Relaxed structures from a DFT study of Be on Al's site in GaAlSb2 (P-4m2)

They can include metastable forms and reference structures, such as a clean host or a free molecule. Learned potentials proposed many of the starting structures, and made any amorphous part.

A periodic cell (Al11BeGa12Sb24, charge -1), relaxed in r2SCAN+rVV10 with forces of up to 0.13 eV/Å left:
48
Lattice="-4.3383 -8.6766 -6.1288 4.3383 -8.6766 6.1288 -8.6766 4.3383 6.1288" pbc="T T T"
Ga -4.326 -8.618 -6.071
Al -6.46 -6.494 -3.077
Al -2.177 -10.814 -3.04
Be -2.17 -6.504 -3.049
Sb -2.173 -8.534 -1.662
Sb -2.172 -4.479 -1.658
Sb -2.147 -13.011 -1.511
Sb -6.499 -8.668 -1.531
Sb -6.52 -4.336 -1.509
Ga -4.281 -8.668 -0.05
Ga -0.062 -8.674 -0.052
Ga -4.286 -4.341 -0.058
Ga -4.333 -13.013 -0.001
Ga -0.062 -4.345 -0.046
Ga 0.012 -13.066 0.062
Ga -8.681 -4.286 0.054
Sb -4.327 -10.829 1.507
Sb 0.006 -10.832 1.508
Sb -8.685 -6.504 1.524
Sb -4.344 -6.503 1.498
Sb -0.01 -6.513 1.504
Sb -4.353 -2.189 1.505
Sb -0.001 -2.18 1.503
Sb -8.834 -2.173 1.647
Sb 0.153 -15.181 1.655
Al -6.554 -2.173 3.03
Al 2.168 -10.876 3.092
Al -6.497 -10.839 3.07
Al -2.159 -10.85 3.068
Al -6.507 -6.508 3.066
Al -2.181 -6.516 3.062
Al 2.158 -6.507 3.067
Al -2.176 -2.161 3.054
Sb -6.502 -13.007 4.62
Sb -6.509 -8.673 4.618
Sb -2.188 -8.683 4.619
Sb 2.189 -8.678 4.619
Sb -6.517 -4.329 4.599
Sb -2.171 -4.337 4.596
Sb -6.517 -0.012 4.599
Ga 0.002 -8.679 6.129
Ga -4.344 -4.344 6.131
Ga -4.339 0.007 6.121
Ga -4.351 -8.732 6.183
Sb -4.338 -6.516 7.657
Sb 0.016 -6.505 7.659
Sb -4.337 -2.167 7.652
Al -2.164 -6.502 9.207

A periodic cell (Al23BeGa24Sb48, charge -1), relaxed in r2SCAN+rVV10:
96
Lattice="8.6766 0 -12.2576 4.3383 13.0149 -6.1288 8.6766 4.3383 12.2576" pbc="T T T"
Al 10.847 6.501 -15.309
Al 10.845 10.853 -15.318
Sb 15.182 13.16 -13.898
Sb 10.846 8.681 -13.777
Sb 10.858 13.025 -13.779
Ga 8.687 13.015 -12.258
Ga 13.072 13.024 -12.303
Ga 8.684 0.059 -12.205
Ga 8.686 4.283 -12.21
Ga 8.679 8.668 -12.244
Ga 13.02 8.672 -12.247
Sb 8.683 6.494 -10.729
Sb 13.01 6.497 -10.733
Sb 8.675 10.846 -10.727
Sb 13.015 10.863 -10.748
Sb 17.353 15.186 -10.746
Sb 8.821 2.172 -10.617
Al 6.56 2.171 -9.216
Be 10.843 2.171 -9.188
Al 6.509 6.506 -9.192
Al 10.848 6.46 -9.167
Al 10.85 10.849 -9.188
Al 15.18 10.846 -9.2
Al 6.505 10.858 -9.179
Sb 10.841 4.197 -7.767
Sb 6.517 4.333 -7.656
Sb 10.845 8.662 -7.658
Sb 15.181 8.676 -7.656
Sb 15.178 13.017 -7.654
Sb 6.508 8.677 -7.649
Sb 6.506 13.023 -7.631
Sb 10.826 13.019 -7.637
Ga 8.728 4.33 -6.175
Ga 12.955 4.324 -6.179
Ga 4.347 4.339 -6.134
Ga 4.34 8.683 -6.117
Ga 8.681 8.681 -6.118
Ga 13.011 8.669 -6.127
Ga 13.009 13.01 -6.127
Ga 17.349 13.014 -6.128
Ga 8.665 13.068 -6.076
Sb 4.336 2.171 -4.601
Sb 8.675 2.169 -4.622
Sb 4.338 6.505 -4.6
Sb 8.68 6.491 -4.62
Sb 13.007 6.486 -4.623
Sb 13.017 10.838 -4.598
Sb 17.354 10.844 -4.6
Sb 4.341 10.858 -4.6
Sb 8.666 10.854 -4.601
Sb 12.995 15.181 -4.603
Sb 17.345 15.183 -4.602
Al 2.166 2.171 -3.053
Al 6.516 2.169 -3.064
Al 10.844 2.169 -3.078
Al 6.514 6.505 -3.061
Al 10.844 6.506 -3.072
Al 15.17 6.502 -3.066
Al 15.187 10.836 -3.05
Al 10.838 10.852 -3.063
Al 15.169 15.184 -3.063
Al 6.505 10.896 -3.037
Sb 2.171 4.336 -1.505
Sb 6.487 4.334 -1.511
Sb 10.844 4.336 -1.526
Sb 15.199 4.346 -1.504
Sb 6.507 8.691 -1.53
Sb 10.846 8.675 -1.527
Sb 15.199 8.664 -1.508
Sb 10.828 13.026 -1.527
Sb 15.184 13.015 -1.516
Ga 8.671 4.333 -0.004
Ga 13.015 4.34 -0.001
Ga 8.674 8.676 -0.001
Ga 13.017 8.671 -0.002
Ga 8.616 13.029 -0.046
Ga 13 13.015 -0.006
Ga 4.329 4.28 0.052
Sb 8.681 6.505 1.524
Sb 13.035 6.506 1.53
Sb 13.011 10.846 1.522
Sb 8.664 10.861 1.503
Sb 13.014 15.182 1.528
Sb 4.189 2.166 1.641
Al 6.453 2.168 3.034
Al 6.505 6.498 3.065
Al 10.856 6.508 3.064
Al 10.832 10.855 3.054
Al 10.839 15.196 3.069
Sb 6.493 4.325 4.602
Sb 10.845 4.34 4.612
Sb 10.844 8.683 4.601
Sb 10.846 13.019 4.608
Ga 8.663 4.336 6.125
Ga 8.674 8.672 6.129
Sb 8.672 6.503 7.656

A periodic cell (Al11BeGa12Sb24, charge -1), relaxed in HSE06 with forces of up to 0.13 eV/Å left:
48
Lattice="-4.3383 -8.6766 -6.1288 4.3383 -8.6766 6.1288 -8.6766 4.3383 6.1288" pbc="T T T"
Ga -4.327 -8.62 -6.067
Al -6.458 -6.494 -3.076
Be -2.17 -6.505 -3.052
Al -2.175 -10.814 -3.039
Sb -2.171 -8.533 -1.668
Sb -2.175 -4.481 -1.665
Sb -2.15 -13.013 -1.518
Sb -6.502 -8.669 -1.538
Sb -6.518 -4.334 -1.514
Ga -4.282 -8.665 -0.052
Ga -4.287 -4.343 -0.054
Ga -4.334 -13.015 0.003
Ga -0.063 -8.676 -0.048
Ga -0.064 -4.343 -0.049
Ga 0.01 -13.064 0.06
Ga -8.683 -4.283 0.052
Sb -4.328 -10.826 1.511
Sb 0.009 -10.834 1.517
Sb -8.686 -6.502 1.528
Sb -4.341 -6.505 1.507
Sb -0.011 -6.51 1.508
Sb -4.353 -2.186 1.509
Sb 0.002 -2.182 1.512
Sb 0.152 -15.178 1.659
Sb -8.831 -2.175 1.656
Al -6.552 -2.173 3.031
Al -2.159 -10.85 3.065
Al 2.171 -10.875 3.093
Al -6.495 -10.839 3.071
Al -6.507 -6.508 3.063
Al -2.179 -6.516 3.063
Al 2.157 -6.507 3.064
Al -2.176 -2.161 3.051
Sb -6.505 -13.009 4.613
Sb -6.507 -8.672 4.612
Sb -2.192 -8.685 4.612
Sb 2.191 -8.676 4.613
Sb -6.521 -4.332 4.593
Sb -2.17 -4.336 4.59
Sb -6.516 -0.011 4.593
Ga 0 -8.676 6.127
Ga -4.346 -4.342 6.129
Ga -4.34 0.005 6.125
Ga -4.351 -8.733 6.187
Sb -4.338 -6.513 7.661
Sb 0.019 -6.508 7.668
Sb -4.334 -2.169 7.661
Al -2.164 -6.503 9.204

A periodic cell (Al11BeGa12Sb24, net moment 1 μB), relaxed in HSE06:
48
Lattice="-4.3383 -8.6766 -6.1288 4.3383 -8.6766 6.1288 -8.6766 4.3383 6.1288" pbc="T T T"
Al -2.184 -10.809 -3.056
Al -6.466 -6.494 -3.085
Be -2.173 -6.506 -3.071
Sb -2.181 -8.531 -1.653
Sb -2.183 -4.48 -1.651
Sb -2.16 -13.007 -1.516
Sb -6.512 -8.668 -1.533
Sb -6.528 -4.333 -1.511
Ga -4.295 -8.663 -0.06
Ga -0.062 -8.669 -0.061
Ga -4.3 -4.345 -0.062
Ga -0.063 -4.347 -0.059
Ga 0.004 -17.297 0.04
Ga 0.003 -13.062 0.042
Ga -8.688 -4.284 0.039
Sb -4.333 -10.828 1.51
Sb -0.004 -10.831 1.515
Sb -8.691 -6.502 1.532
Sb -4.35 -6.506 1.511
Sb -0.015 -6.512 1.517
Sb -4.358 -2.185 1.51
Sb -0.012 -2.18 1.511
Sb 0.141 -15.179 1.655
Sb -8.834 -2.17 1.65
Al -6.557 -2.173 3.019
Al -2.185 -2.162 3.045
Al 2.163 -10.877 3.075
Al -6.5 -10.836 3.057
Al -2.168 -10.848 3.057
Al -6.512 -6.507 3.057
Al -2.187 -6.515 3.054
Al 2.155 -6.505 3.056
Sb -6.509 -13.004 4.616
Sb -6.514 -8.674 4.617
Sb -2.194 -8.683 4.617
Sb 2.177 -8.68 4.615
Sb -6.521 -4.33 4.598
Sb -2.179 -4.338 4.595
Sb -6.521 -0.012 4.596
Ga -0.007 -8.675 6.118
Ga -4.35 -4.341 6.12
Ga -0.004 -4.336 6.118
Ga -4.346 0.005 6.114
Ga -4.355 -8.727 6.17
Sb -4.34 -6.513 7.665
Sb 0.014 -6.504 7.663
Sb -4.342 -2.167 7.66
Al -2.164 -6.502 9.196

A periodic cell (Al11BeGa12Sb24, charge -1), relaxed in DD-RSH-CAM:
48
Lattice="-4.3383 -8.6766 -6.1288 4.3383 -8.6766 6.1288 -8.6766 4.3383 6.1288" pbc="T T T"
Ga -4.328 -8.621 -6.071
Al -6.457 -6.494 -3.076
Al -2.176 -10.81 -3.043
Be -2.169 -6.504 -3.049
Sb -2.174 -8.537 -1.665
Sb -2.175 -4.476 -1.662
Sb -2.151 -13.007 -1.523
Sb -6.504 -8.669 -1.541
Sb -6.521 -4.334 -1.518
Ga -4.29 -4.344 -0.051
Ga -4.335 -13.014 0.001
Ga -4.286 -8.668 -0.049
Ga -0.059 -8.674 -0.049
Ga -0.061 -4.346 -0.046
Ga 0.01 -13.063 0.059
Ga -8.684 -4.285 0.053
Sb -4.326 -10.83 1.516
Sb 0.005 -10.831 1.519
Sb -8.683 -6.505 1.533
Sb -4.342 -6.507 1.513
Sb -0.007 -6.513 1.517
Sb -4.351 -2.185 1.515
Sb -0.003 -2.182 1.514
Sb 0.151 -15.18 1.659
Sb -8.831 -2.171 1.652
Al -6.554 -2.173 3.028
Al 2.17 -10.878 3.089
Al -6.496 -10.838 3.069
Al -2.16 -10.85 3.068
Al -6.506 -6.508 3.065
Al -2.179 -6.517 3.062
Al 2.16 -6.506 3.069
Al -2.176 -2.161 3.054
Sb -6.503 -13.006 4.607
Sb -6.508 -8.674 4.607
Sb -2.188 -8.683 4.608
Sb 2.187 -8.681 4.607
Sb -6.516 -4.33 4.587
Sb -2.172 -4.338 4.585
Sb -6.516 -0.014 4.587
Ga 0 -8.676 6.129
Ga -4.345 -4.342 6.13
Ga -4.341 0.004 6.125
Ga -4.35 -8.729 6.184
Sb -4.334 -6.512 7.666
Sb 0.02 -6.506 7.669
Sb -4.337 -2.168 7.664
Al -2.16 -6.502 9.206

A periodic cell (Al11BeGa12Sb24, net moment 1 μB), relaxed in DD-RSH-CAM:
48
Lattice="-4.3383 -8.6766 -6.1288 4.3383 -8.6766 6.1288 -8.6766 4.3383 6.1288" pbc="T T T"
Al -2.185 -10.808 -3.055
Al -6.465 -6.494 -3.086
Be -2.174 -6.506 -3.071
Sb -2.181 -8.529 -1.662
Sb -2.182 -4.481 -1.659
Sb -2.16 -13.006 -1.522
Sb -6.511 -8.668 -1.538
Sb -6.527 -4.333 -1.517
Ga -4.294 -8.664 -0.06
Ga -0.063 -8.67 -0.062
Ga -4.298 -4.345 -0.063
Ga -0.064 -4.347 -0.06
Ga 0.004 -17.296 0.041
Ga 0.002 -13.063 0.042
Ga -8.688 -4.283 0.039
Sb -4.333 -10.828 1.516
Sb -0.003 -10.831 1.521
Sb -8.691 -6.502 1.537
Sb -4.351 -6.506 1.517
Sb -0.015 -6.512 1.522
Sb -4.359 -2.185 1.516
Sb -0.011 -2.18 1.517
Sb 0.143 -15.179 1.662
Sb -8.837 -2.17 1.658
Al -6.559 -2.173 3.018
Al -2.185 -2.161 3.045
Al 2.163 -10.877 3.077
Al -6.5 -10.836 3.058
Al -2.168 -10.848 3.057
Al -6.513 -6.506 3.057
Al -2.187 -6.515 3.054
Al 2.154 -6.505 3.057
Sb -6.509 -13.005 4.61
Sb -6.514 -8.673 4.611
Sb -2.194 -8.683 4.61
Sb 2.178 -8.68 4.608
Sb -6.521 -4.329 4.592
Sb -2.179 -4.337 4.588
Sb -6.521 -0.012 4.59
Ga -0.006 -8.675 6.117
Ga -4.349 -4.341 6.12
Ga -0.004 -4.336 6.118
Ga -4.346 0.005 6.115
Ga -4.354 -8.729 6.17
Sb -4.341 -6.513 7.671
Sb 0.014 -6.505 7.67
Sb -4.342 -2.167 7.667
Al -2.164 -6.502 9.196
